{"compound": "pyrite FeSe₂(001) surface", "system": "8.6 Å thick layer", "method": "PBEsol", "remark": "doubtful", "surface energy γ [J m-2]": 1.12}
{"compound": "Pb₃Cd₂Te₅(100) surface", "space_group": "#12", "system": "6.4 Å thick layer", "method": "PBEsol", "surface energy γ [J m-2]": 0.48}
{"compound": "NbS(11-20) surface", "space_group": "#187", "system": "8.2 Å thick layer", "method": "MS2", "remark": "doubtful: it includes the strain energy of another functional's geometry", "surface energy γ [J m-2]": 1.38}
{"compound": "Co2Ni", "space_group": "P-3m1", "system": "(0001) surface, 18.0 Å film", "method": "r2SCAN", "remark": "doubtful: it includes the strain energy of another functional's geometry", "surface energy γ [J m-2]": 2.49}
{"compound": "CsNa₂BO₃(100) surface", "space_group": "#59", "system": "5.9 Å thick layer", "method": "PBE+D3(BJ)", "remark": "doubtful: it includes the strain energy of another functional's geometry", "surface energy γ [J m-2]": 0.58}
{"compound": "MgZnO₂(11-20) surface", "space_group": "#160", "system": "6.5 Å thick layer", "method": "PBEsol", "surface energy γ [J m-2]": 1.21}
{"compound": "Ga4AlP5", "space_group": "Imm2", "system": "(100) surface, 3.9 Å film", "method": "PET-MAD-S 1.6 (machine-learned potential)", "surface energy γ [J m-2]": 0.74}
{"compound": "1T-RhTe₂(11-20) surface", "system": "9.8 Å thick layer", "method": "PBE", "remark": "doubtful: it includes the strain energy of another functional's geometry", "surface energy γ [J m-2]": 0.74}
{"compound": "LaAu(010) surface", "space_group": "#63", "system": "11.4 Å thick layer", "method": "PBEsol", "surface energy γ [J m-2]": 0.81}
{"compound": "rock-salt ZnO", "space_group": "Fm-3m", "system": "(110) surface, 6.1 Å film", "method": "SevenNet-l3i5 (machine-learned potential)", "surface energy γ [J m-2]": 1.26}
{"compound": "B2 TiRu(110) surface", "space_group": "#221", "system": "10.9 Å thick layer", "method": "r2SCAN", "remark": "doubtful: it includes the strain energy of another functional's geometry", "surface energy γ [J m-2]": 2.83}
{"compound": "CaPd₂Si₂(100) surface", "space_group": "#139", "system": "6.2 Å thick layer", "method": "r2SCAN", "remark": "doubtful: it includes the strain energy of another functional's geometry", "surface energy γ [J m-2]": 1.28}
{"compound": "vacancy-ordered double perovskite Cs2WCl6", "space_group": "Fm-3m", "system": "(110) surface, 14.3 Å film", "method": "r2SCAN", "surface energy γ [J m-2]": 0.13}
{"compound": "rock-salt HfC", "space_group": "Fm-3m", "system": "(110) surface, 6.5 Å film", "experiment": "HfC (phase not stated): mean surface energy = 2.13 J/m² (1723 K, multiphase equilibrium)", "method": "PBEsol", "surface energy γ [J m-2]": 3.82}
{"compound": "Mg₂SnO₄(010) surface", "space_group": "#55", "system": "4.9 Å thick layer", "method": "PBE", "remark": "doubtful: it includes the strain energy of another functional's geometry", "surface energy γ [J m-2]": 1.31}
{"compound": "CoAl₆(100) surface", "space_group": "#12", "system": "12.9 Å thick layer", "method": "MACE-MPA-0 (machine-learned potential)", "surface energy γ [J m-2]": 0.82}